first intermediate in the aqueous cleavage of the Ge-H bond of GeH(GeH3)2-H (a cluster model of germanium) by water (helped by ethylenediamine), 3 further explicit waters, etchant at 1 mol/L, associative path; at this point: adduct by ωB97M-V/SMD//B3LYP-D4 -> Ge-H Wiberg bond order (bond to the leaving group) 0.92, partial charge on the central Ge from IAO population analysis 0.43 e, IAO charge q(H) of the leaving atom -0.11 e, Ge-O Wiberg bond order (new bond) 0.38
4H-SiC, Mo at the C position, polytype 4H, h site, charge q = +2, relaxed off-site into a configuration resembling Mo_i–V_C, free-carrier scattering omitted, directional average by HSE06 (partly with r²SCAN force constants) + T-matrix and Boltzmann transport (remark: the same calculation in r2SCAN missed its lab check on dopants that give free carriers; the defect's scattering is probably a little low; from a small supercell, whose images affect the defect strongly) -> lattice contribution to the thermal conductivity at 300 K with 1 × 10¹⁷ defects per cm³ 468 W/mK, lattice component of the thermal conductivity at 300 K with 1 × 10¹⁸ defects per cm³ 439 W/mK, κ_lat(300 K) at a defect concentration of 1×10¹⁹ cm⁻³ 305 W/mK, κ_latt(300 K) at a defect concentration of 1×10²⁰ cm⁻³ 127 W/mK
tetragonal ZrH2 by r²SCAN+rVV10//rev-vdW-DF2 (remark: not checked against measurements) -> Gibbs energy of formation, harmonic approximation, 200 °C, H2 pressure 1 bar, from solid Zr -0.410 eV atom⁻¹, Gibbs energy of formation, harmonic approximation, 300 °C, H2 pressure 1 bar, from solid Zr -0.360 eV atom⁻¹, Gibbs energy of formation, harmonic approximation, 400 °C, H2 pressure 1 bar, from solid Zr -0.310 eV atom⁻¹
amorphous InGaZnO_x (In/Ga/Zn molar ratio 4/2/3), In atom (bonded to 5 O; to 6 O without the defect; 2.27 Å from the defect) at an O vacancy (charge +2; the missing O was bonded to 2 In, 1 Ga and 1 Zn; nearest metals Zn at 2.0 Å, In at 2.3 Å, In at 2.4 Å, Ga at 2.5 Å and Ga at 2.7 Å) by HSE06 on r²SCAN geometries (remark: such values missed their lab check, which had only other elements; a learned potential made the glass) -> QCC C_Q for In-115 384 MHz
gas-phase reaction SbH2(SiMe3) → SbH + SiHMe3 by PBE0-D3(BJ) (remark: not checked against measurements) -> reaction enthalpy ΔHr at T = 298 K 131.8 kJ/mol, entropy of reaction at 298 K and 1 bar 127 J/(mol K)
HfO2 in space group Pca2₁ (No. 29), epitaxially strained to the (001) plane of the polar phase at +3% biaxial strain, in its own lowest-energy orientation by LDA (remark: not checked against measurements) -> pseudocubic short-axis length 4.877 Å, median of the three pseudocubic lattice parameters 5.127 Å, largest of the three pseudocubic cell lengths 5.338 Å
zincblende GaP, O at the P position, charge 0, spin 1/2, about C3v symmetry, nucleus: Ga with 3 P at 2.36 Å, with the most spin by HSE (remark: the isotropic part lacks core polarization) -> gallium-69 contact hyperfine constant 1662 MHz, axial hyperfine coupling constant b of ⁶⁹Ga (with A∥ = a + 2b) 80.9 MHz
the reaction CHOH* → COH* + H* on Al-terminated Al3Ta(110) by harmonic transition-state theory on rev-vdW-DF2 (remark: this method missed its lab check on barriers) -> lg(k_fwd/s⁻¹) at 200 °C 3.6, lg(k_fwd/s⁻¹) at 300 °C 5.5, lg(k_fwd/s⁻¹) at 400 °C 6.8, log10(k_rev/s⁻¹) at 300 °C, per site at unit coverages 9.8
amorphous form of InGaZnO4, Zn atom (neighbours O at 2.00, 2.09, 2.09 and 2.17 Å; H at 1.71 Å; nearest metal In at 3.01 Å; 1.71 Å from the defect) at an O vacancy holding two H (charge 0; as two H on metals; the missing O was bonded to 2 Ga and 1 Zn; nearest metals Ga at 1.9 Å, Zn at 2.1 Å, Ga at 2.5 Å, Ga at 3.1 Å and Zn at 3.4 Å) by LAK ΔSCF on r²SCAN geometries (remark: not checked against measurements; a learned potential made the glass) -> XPS chemical shift ΔEb of the Zn 2p level relative to its mean in the defect-free film -0.04 eV
clean Ru(0001), reaction HfCl4 → HfCl3* + Cl* at a full inhibitor layer of trichloro(propyl)silane (bound by Si(nPr)Cl3 → SiC3H7Cl* + 2 Cl*; 1.3 per nm²), lateral cell area 1.57 nm², under 10 Pa of gas by transition-state theory on rev-vdW-DF2//r²SCAN+rVV10 (remark: not checked against measurements; a higher saddle may lie on the way; the inhibitors move aside, over an unknown barrier; with estimated vibrations) -> Arrhenius activation energy for reaction from the adsorbed state (250 °C) 0.36 eV, log10 k_fwd (k_fwd in s⁻¹, adsorbed reactant) at 250 °C 9.7, log10 of the rate constant of the reverse reaction in s⁻¹ at 250 °C 5.5, log₁₀ of the forward reaction rate per surface site (s⁻¹) at 250 °C, back reaction ignored 4.1
a-Al2O3 with a surface OH coverage of 7.2 per nm², MoF6 adsorbed on a full inhibitor layer of butylphosphonic acid (bound by BuPO3H2 + OH* → PC4H10O3* + H2O; 5.4 per nm²), less one molecule per cell,, lateral cell area 1.11 nm², under 10 Pa of gas by transition-state theory on rev-vdW-DF2//r²SCAN+rVV10 (remark: not checked against measurements; one patch of a glass that a learned potential made; the reference layer relaxed to a lower form; the slab has a lower form; with estimated vibrations) -> log10 of the fractional coverage of physisorbed or chemisorbed intact molecules in equilibrium with the gas at 400 °C, not counting reactions -7.4
reaction Ti(N(CH3)2)2(NH2)Cl2* → Ti(N(CH3)2)2(HCl)(NH)Cl* on N/Ti-terminated TiN(100) by r²SCAN+rVV10//rev-vdW-DF2 (remark: the same calculation in rev-vdW-DF2 missed its lab check; only an estimate, as no saddle converged) -> activation energy from the adsorbed reactant 1.65 eV